First-principles data

Calculations on vaterite-type YBO3 [C2/c] with HSE yield a calculated minimum direct band gap of 7.20 eV.
Calculations on Pb2S [P4/nmm, no. 129] with r2SCAN+rVV10 yield a volume of 27.8 Å³ per atom.
Calculations on CuNbO4 [P2/c, no. 13] with r²SCAN yield a net magnetization of 0.00 μB per atom.
Calculations on AlCu2FeO7Rh2 [R3m, no. 160] with r2SCAN+U+rVV10 (remark: the magnetic order is undecided) yield a maximum local moment m_max of 3.58 Bohr magnetons and a μ_0M_s of 0.00 T.
Calculations on MnNiO3 [P-1, no. 2] with r²SCAN yield a bulk modulus B0 of 172 GPa.
With r²SCAN, we obtain for Al2O5Si [Pbam, no. 55] a modulus of rigidity (G) of 123 GPa and a Young modulus of 307 GPa. Experiment gives Al2O5Si (sillimanite, Pnma) a shear modulus of 91.5 GPa (single crystal, 298 K, isotropic aggregate value) and a Young's modulus of 235.9 GPa.
With r²SCAN, we obtain for Y2Fe2C2H [Pmmm, no. 47] a volume of 13.5 Å³ per atom.
With r²SCAN, we obtain for CNb2S4Sr3 [C2/c, no. 15] a volume of 23.0 Å³ per atom.
With HSE, we obtain for ClO3TeY3 [P4mm, no. 99] a calculated E_gap of 0.00 eV.
With HSE, we obtain for GeMn2Na2O5 [Pnma, no. 62] a calculated E_gap of 1.83 eV.
Calculations on ordered Sc0.2In0.8N [P3m1, no. 156] with r²SCAN yield a ΔHf of -0.47 eV atom⁻¹.
With r2SCAN+U, we obtain for MgMnO4Sc [P4/nmm, no. 129] (remark: the magnetic order is undecided) a maximum local moment m_max of 3.29 Bohr magnetons, a μ_0M_s of 0.61 T, an abs(P(EF)) of 72 % and a FM stabilisation energy against the most favourable competing order of 0.0 meV per magnetic atom.
Calculations on a (3-1-21)-oriented BaO18V13 surface [R-3, no. 148] with r²SCAN yield a valence band maximum below the vacuum level of 3.19 eV.
With r2SCAN+rVV10, we obtain for AsCo3P [P21/m, no. 11] a ΔHf of -0.23 eV atom⁻¹.
With r²SCAN, we obtain for Cu9Ge [P-1] a calculated density of 9.09 g cm⁻³, an E_hull (compound itself excluded from the hull) of 3 meV/atom, a cohesive energy (E_coh) of 3.89 eV atom⁻¹ and a density of states at the Fermi level of 0.28 per eV per atom.
Calculations on AgAsCa [Pnma, no. 62] with r2SCAN+rVV10 yield a calculated density of 5.84 g cm⁻³, an E_hull (compound itself excluded from the hull) of 15 meV/atom and a cohesive energy (E_coh) of 3.71 eV atom⁻¹.
Calculations on Cd4LuMn2S18Sc2Tl3Zn6 [R-3m, no. 166] with r²SCAN yield a calculated density of 4.94 g cm⁻³, an E_hull (compound itself excluded from the hull) of 27 meV/atom, a cohesive energy (E_coh) of 3.68 eV atom⁻¹ and a density of states at the Fermi level of 0.00 per eV per atom.
With r²SCAN, we obtain for YCoSn [Pnma] a volume of 21.1 Å³ per atom.
With r2SCAN+rVV10, we obtain for Bi2O7Ru [P21, no. 4] a ΔHf of -1.05 eV atom⁻¹.
With r²SCAN, we obtain for a (100)-oriented Au2PdV3 surface [Pmmn, no. 59] a vacuum work function of 4.23 eV.
With r2SCAN+U, we obtain for Cd2Cu8Fe4O21Sb2Sc2 [P1, no. 1] a volume of 12.3 Å³ per atom.
With r²SCAN, we obtain for FeSi [C2/m, no. 12] a calculated density of 5.69 g cm⁻³, an E_hull (compound itself excluded from the hull) of 116 meV/atom, a cohesive energy (E_coh) of 4.83 eV atom⁻¹ and a density of states at the Fermi level of 0.34 per eV per atom. Experiment gives FeSi (fersilicite, P213) a density of 6.18 g/cm³ (calculated from unit cell, X-ray density).
Calculations on O4PY [Pnma, no. 62] with r²SCAN yield an electronic contribution to the dielectric constant from r2SCAN of 2.64.
With derived from DFT (r2SCAN), we obtain for Nb3O6Ti [R-3, no. 148] a band gap of the r2SCAN starting point for G0W0 of 0.71 eV.